Q: What does r²SCAN give for Ba₃O₂Sn₂Sr₃ (R3̄m, #166)?
A: The volume is 30.0 Å³/atom.

Task: estimate the PET-OMAD-S (machine-learned potential) result for LiAl5S4Se4 (P-42m).
Answer: energy of formation -0.98 eV/atom

Task: estimate the HSE03 result for the (100) surface of CsK2AsO4 (I-42m) (6.4 Å film).
Answer: calculated band gap 4.10 eV

Q: What does r2SCAN+SOC give for the (100) surface of HfTiZnGa (I-4m2) (6.2 Å film)?
A: The work function is 3.96 eV.

Task: estimate the AM05 result for the (100) surface of LaMgNO (Pca2₁, #29) (slab thickness = 11.4 Å).
Answer: calculated smallest direct gap 1.584 eV

Q: What does r²SCAN give for the (010) surface of Au₂CoPdSn₄ (C2/m, #12) (slab thickness = 4.1 Å)?
A: The mean distance to the nearest neighbour is 2.568 Å, the distance between the film's outermost nuclei is 3.208 Å and the shortest distance between two atoms is 2.491 Å.

Q: What does r²SCAN give for a neutral Pd vacancy in Sc3Pd2 (R-3) (30-atom cell)?
A: The mean outward shift of the defect site's first shell of neighbours is -0.017 Å and the largest shift of a host atom is 0.302 Å.

Task: estimate the rVV10 result for BiGeNaTe₃ (P3m1, #156).
Answer: mean electron mass 0.16 m_e